Crystal  Space group  Case  Theory  Remark  Result
monoclinic (P21/c) Hf0.5Zr0.5O2 with La on 6.25% of the cation sites and Ta on 6.25% of the cation sites  -  clamped to the polar phase's (001) plane at 0% biaxial strain, in its own lowest orientation, one quasi-random Hf14Zr14La2Ta2O64 cell  r²SCAN+rVV10  -  mass density 8.072 g/cm3; effective polar phonon wavenumber 332 cm⁻¹
HF adsorbed on Cu(100), with half a layer of Cl in fourfold hollows (c(2×2))  -  0.99 intact molecules per nm²  r²SCAN+rVV10  -  slab deformation energy 0.01 eV; adsorbate preparation energy 0.00 eV; interaction energy between the distorted adsorbate and distorted surface -0.18 eV; nonlocal correlation contribution to the adsorption energy (dispersion) -0.07 eV; zero-point energy change upon adsorption (ΔZPE) 0.04 eV; highest harmonic wavenumber of the adsorbate 3920 cm⁻¹
sinoite (Si2ON2)  -  Ni_Si  r²SCAN with HSE06 band edges  such peaks were too low in GaN; this method missed its lab check on levels  PL band maximum ħω_max for radiative capture of a VBM hole in charge state -2 2.97 eV
glassy AlN  -  reaction Al-N + H2 → Al-H + H-N of one molecule with one Al-N bond, at one 1.97 Å bond picked as typical, with the attacked Al bonded to 4 N, and the leaving N to 4 Al at angles of 89°, 107° and 112° to the bond, at the transition state  r²SCAN+rVV10  a learned potential made the glass; other bonds change too; leaves out any barrier to the bond's final parting  wavenumber of the imaginary mode with the remaining glass immobilised 168 cm⁻¹; Al(attacked)–N(leaving) distance 2.02 Å; r(Al_attacked–H_mol) for the molecule's attacking atom 2.69 Å; H–H separation between the attacking and transferring atoms of the molecule 1.06 Å; separation between the departing nitrogen and the hydrogen being transferred 1.17 Å
SiCl adsorbed on Si-terminated tetragonal MoSi2(112) precovered with 7.3 Si per nm²  -  1.24 nm² cell  rev-vdW-DF2  the surface itself rearranges; the layer rearranges into a lower form than its reference; the search may have missed a lower arrangement of the layer  net Bader charge of the adsorbate -0.07 e; work function change upon adsorption, ΔΦ 0.07 eV; highest harmonic vibrational frequency of the adsorbate 534 cm⁻¹
non-crystalline Ga2O3  -  Ga atom (bonded to 5 O; 3.19 Å from the defect) at interstitial H (charge +1; as a hydroxyl; nearest metals Ga at 2.5 Å, Ga at 2.6 Å, Ga at 2.6 Å, Ga at 3.2 Å and Ga at 3.3 Å)  HSE06 on r²SCAN geometries  such values missed their lab check; a learned potential made the glass  ⁷¹Ga C_Q -13.5 MHz
supported Ti_6 cluster on a single layer of WSe2  -  not reacted with the substrate  HSE06+D3(BJ)//r²SCAN+rVV10  the same calculation in r2SCAN+rVV10 missed its lab check; rests on an intact structure that is metastable against reacting with the surface; the program warned about an electronic state; the flat form isn't level  energy of the heaped or upright form less the flat-lying form -1.05 eV
the reaction 4/3 AlH3(N(CH3)3)(g) + 2 MoOCl3(g) → Mo(s) + MoO2Cl2(g) + 4/3 AlCl3(g) + 4/3 N(CH3)3(g) + 2 H2(g)  -  -  ωB97M(2) with measured sublimation enthalpies  the same calculation in ωB97M-V missed its lab check  298 K reaction enthalpy -4.32 eV
substitutional O impurity at a lattice site 4.5 Å beneath the (111) surface of Pd  -  O shifts off the site during geometry optimization  r²SCAN+rVV10 on rescaled rev-vdW-DF2 geometries  the same calculation in rev-vdW-DF2 missed its lab check on pure metals  E_sub (O from H2O(g) − H2(g), Pd to Pd(s)) 3.33 eV
Nb  Im-3m  free-standing 0.48 nm thick (111) film, 5 atomic layers  r2SCAN  not checked against measurements  energy per atom relative to the bulk crystal at 0 K 1.181 eV/atom; surface excess energy based on nominal area at 0 K 2.48 J/m^2
β-Si3N4(0001) with 6.0 NH2 and 6.0 NH per nm²  -  etch step (*N)2(*NH)HfF + HF(g) + H2O(g) → (*N)2HfF2···*NH2 + H2O(g) (HF adding across the Hf-N back bond (to *NH), with H2O as the proton's relay; Hf in place of the reacting Si atom; the site also has a dative bond to *NH), 1.50 nm² cell  HSE06-D3(BJ)//r²SCAN+rVV10 with a ωB97M-V cluster correction  not checked against measurements  co-adsorption energy of the two reactant molecules (negative if bound) -1.23 eV; ΔE (separated reactants → separated products) -1.65 eV; energy of reaction from infinitely separated reactants to surface-bound products prior to desorption -2.08 eV; desorption energy of the gas-phase product 0.44 eV
aqueous equilibrium [Cu(H2O)6]²⁺ + C10H12N2O8⁴⁻ ⇌ [Cu(C10H12N2O8)]²⁻ + 6 H2O  -  ligand, in any protonation state: ethylenediaminetetraacetate  r²SCAN-D4/SMD//B3LYP-D4 with 12 explicit outer waters  the same calculation in ωB97M-V/SMD missed its lab check; the method's mean absolute error on like measurements is 1.9 log units  log10 of the complex formation constant at 25 °C 35.2
amorphous HfO2 surface with an OH density of 6.7 nm⁻²  -  reaction [C2H5O]* + HfCl4 → Cl* + [C2H5O]HfCl3 at a full inhibitor layer of ethanol (bound by EtOH + OH* → C2H5O* + H2O; 5.9 per nm²), lateral cell area 1.19 nm², under 10 Pa of gas  transition-state theory on r²SCAN+rVV10  not checked against measurements; from a constrained structure, not a true saddle; in the adsorbed product the ligand only bridges to the surface; one patch of a glass that a learned potential made; the top may be a constrained point on the way into the layer; with estimated vibrations  log10 of the reverse rate constant in s⁻¹ at 250 °C 1.6
anatase TiO2 supercell of 16 formula units with 2 Ti replaced by Dy and 1 O vacancy  -  lowest-energy configuration found, relaxed to zero stress, space group P1, parent anatase axes with a ≤ b, single domain at 0 K and constant strain  r²SCAN+rVV10 with PBEsol's Born charges and ε∞  this method missed its lab check; the anatase cell is probably only metastable; functionals disagree on whether it's polar; the cell is polar, so this may be a frozen ferroelectric's response  lowest principal static k-value 23.2; intermediate principal value of the static permittivity tensor 45.9; largest principal static dielectric constant 54.8
amorphous In-Ga oxide (In:Ga = 1:5)  -  Ga atom (bonded to 4 O; 3.73 Å from the defect) at an O vacancy (charge +2; the missing O was bonded to 3 Ga; nearest metals Ga at 1.7 Å, Ga at 2.1 Å, Ga at 2.2 Å, Ga at 2.4 Å and Ga at 3.2 Å)  LAK on r²SCAN geometries  such values missed their lab check; a learned potential made the glass  ⁷¹Ga C_Q -12.0 MHz
the aqueous reaction NH2OH + Ge(OH)2(SiH3)2 → Ge(OH)2(ONH2)(SiH3) + SiH4  -  undissociated molecules at 1 mol/L in pure water, no explicit solvent  ωB97M-V/C-PCM//B3LYP-D4  checked against only a few measurements  change in Gibbs energy on reaction at 25 °C -35.5 kJ mol⁻¹
bare W(110)  -  reaction [CH3O3S]* + Mo(CO)6 → [CH3O3S]Mo(CO)5* + CO at a full inhibitor layer of methanesulfonic acid (bound by MeSO3H → CH3SO3* + ½ H2; 6.1 per nm²), 1.48 nm² cell  r²SCAN+rVV10  -  net Bader charge of the reacting O atom at the TS -1.39 e; net Bader charge of the reacting Mo atom at the TS 1.42 e; net Bader charge of the reacting C atom at the TS 1.19 e
Si  -  Zn_Si, M_tot = 1 μ_B at q = -1, M_tot = 0 μ_B at q = -2  DD-r²SCAN + one-dimensional multiphonon theory with HSE06 coupling  the carrier changes its orbital on the way; this level is far from its measurements; from an extrapolated curve; other routes probably dominate; such values missed their lab check badly, and real capture can be far faster  direct MPE hole capture cross section at 300 K (initial charge -2) 6.1e-19 cm²
OH(ads) on CoSi2(110), mixed Co–Si termination  -  A = 1.21 nm²  RPBE//rev-vdW-DF2  not checked against measurements; lies above a mixture of thinner and denser layers in rev-vdW-DF2  mean reaction energy per adsorbate for forming the adlayer from H2O(g) and H2(g), at 4.9 nm⁻² -0.47 eV; mean reaction energy per adsorbate for forming the adlayer from H2O(g) and H2(g), at 6.6 nm⁻² -0.43 eV
Cr–Au pair (neutral atoms, isolated)  -  lowest electronic state obtained, classical binary collision, repulsive part of the potential only, gold on chromium at rest, incident energy in the lab frame  scalar-relativistic r²SCAN  not checked against measurements  nuclear stopping power per unit atomic number density at 479 eV 693 eV Å²; nuclear stopping power per unit atomic number density at 1436 eV 1320 eV Å²; nuclear stopping power per unit atomic number density at 4788 eV 2510 eV Å²; nuclear stopping power per unit atomic number density at 14364 eV 4130 eV Å²
an isolated pair of neutral He and Se atoms  -  lowest electronic state found, relative to the separate atoms  scalar-relativistic MP2  not checked against measurements  V(r = 0.7 Å) 55.81 eV; V(r = 0.8 Å) 32.73 eV; V(r = 0.9 Å) 19.44 eV; V(r = 1 Å) 11.78 eV; V(r = 1.1 Å) 7.386 eV; V(r = 1.2 Å) 4.866 eV
otherwise H-covered GaN(0001)  -  reaction NH3(g) + CH3* → NH2* + CH4(g) (exchange with a surface group; the molecule's H atom bonds to the surface group's C atom, and the rest of the molecule stays on the surface) at a surface Sc atom next to Ga, H on three top atoms in four, a neighbouring Ga bears H, 1.05 nm² cell  transition-state theory on HSE06-D3(BJ)//r²SCAN+rVV10  not checked against measurements  log10(k/s⁻¹) from the adsorbed state at 700 °C 10.4; log10(k/s⁻¹) from the adsorbed state at 900 °C 10.8; log10(k/s⁻¹) from the adsorbed state at 1100 °C 11.0
hydroxylated m-ZrO2(-111), bridging OH coverage 4.5 nm⁻²  -  reaction Zr(NMe2)4 → Zr(NMe2)3* + NMe2* (with further changes of bonds; Zr(NMe2)4 = tetrakis(dimethylamido)zirconium), lateral cell area 1.33 nm², under 10 Pa of gas  transition-state theory on HSE06-D3(BJ)//r²SCAN+rVV10  r2SCAN+rVV10 missed its lab check on sticking probabilities; a lower path may exist; includes a rearrangement of the surface; other bonds change too; with estimated vibrations  log10 of net reaction events per site per second at 150 °C, disregarding competing reactions -1.9; log10 of net reaction events per site per second at 250 °C, disregarding competing reactions 1.0; log10 of net reaction events per site per second at 350 °C, disregarding competing reactions 3.0; log10 of net reaction events per site per second at 450 °C, disregarding competing reactions 3.8
amorphous oxide of Ga and Zn in the atomic ratio 2:1  -  Ga atom (bonded to 4 O; 3.35 Å from the defect) at an O vacancy (charge 0; the missing O was bonded to 3 Ga; nearest metals Ga at 1.4 Å, Ga at 1.6 Å, Ga at 2.3 Å, Ga at 3.4 Å and Zn at 3.4 Å)  LAK on r²SCAN geometries  such values missed their lab check; a learned potential made the glass  ⁷¹Ga C_Q 18.0 MHz
low-density amorphous InGaZnO4 (5.24 g/cm³)  -  O atom (bonded to 2 Ga and 1 Zn; 3.60 Å from the defect) at interstitial H (charge -1; as H on metal; nearest metals Ga at 1.6 Å, Ga at 2.5 Å, In at 2.7 Å, Ga at 3.2 Å and Ga at 3.8 Å)  r2SCAN  such values missed their lab check; a learned potential made the glass; usually not the lowest form at this charge  ¹⁷O C_Q 5.22 MHz; η (EFG) 0.66
a free-standing (100) film of 6 cation layers cut from polar orthorhombic (Pca21) Hf0.5Zr0.5O2  -  polar axis c, Hf and Zr in alternate planes, with 2 H2O taken up on each face per 26 Å² cell  r²SCAN+rVV10  not checked against measurements  mean d(M–O_3c) at the P⁻ surface 2.13 Å; average Bader charge of 3-fold cation-coordinated oxygen at the negatively polarized surface -1.33 e; average length of the bond from OH to its 1 coordinating metal ion at the negative polar termination 2.15 Å; ⟨q_Bader⟩ for OH coordinated by 1 cation on the negative polar face -0.71 e; ⟨d(M–OH)⟩ for μ_2-OH on the P− face 2.15 Å; average Bader charge q_B of OH bridging 2 cations on the negatively polarised face -0.68 e
one Na atom on free-standing pristine monolayer 1T-HfS2  -  -  HSE06+rVV10 on r²SCAN+rVV10 geometries  not checked against measurements; may not be converged  penetration barrier through the sheet from the landing site 5.33 eV
Y/Ta co-substituted ZrO2 (monoclinic, P21/c) with cation fractions of 12.5% and 12.5%, respectively  -  σ = 0, single SQS configuration, Zr24Y4Ta4O64  HSE06  -  mean static relative permittivity at constant strain 19.9; smallest principal component of the clamped static dielectric tensor 16.5; intermediate principal value of the clamped static dielectric tensor 20.5; largest principal static dielectric constant at fixed strain 22.6
Ti(NH2)F2 adsorbed on N/Ti-terminated TiN(100)  -  -  rev-vdW-DF2  -  net Bader charge of the adsorbate -0.31 e; change in work function due to adsorption of one adsorbate per 1.07 nm² 0.13 eV; highest harmonic vibrational frequency of the adsorbate 3451 cm⁻¹
the intrinsic stacking fault on (111) in a random fcc Al0.917Mg0.083 alloy  -  without segregation  PBEsol on r²SCAN geometries  the same calculation in r2SCAN missed its lab check  fault energy 126 mJ/m²
Ru(EtCp) adsorbed on Ru(10-15)  -  -  rev-vdW-DF2  -  net Bader charge of the adsorbate -0.21 e; change in work function due to adsorption of one adsorbate per 1.35 nm² -0.82 eV; highest harmonic vibrational frequency of the adsorbate 3107 cm⁻¹
gas-phase reaction TaBr2 → TaBr + Br  -  -  a collision-limit estimate on r²SCAN-D4//PBE0-D3(BJ)  not checked against measurements; a ground state's spin is unsure; spin-orbit coupling is treated only roughly  log10 of an upper bound on the high-pressure rate constant in s⁻¹ at 200 °C -35.5; log10 of an upper bound on the high-pressure rate constant in s⁻¹ at 300 °C -26.4; log10 of an upper bound on the high-pressure rate constant in s⁻¹ at 400 °C -20.1